First-principles data

Crystal, Symmetry, Method, HSE06 overall share of conduction-band-edge spins along a single axis [%], "ΔE_valley (VBM, HSE06) [meV]", Direct–fundamental bandgap difference ΔEg in HSE06 with SOC [eV]
Sb2PTe3I3, P31m, HSE06 with spin-orbit coupling, 50, 0.000, 0.01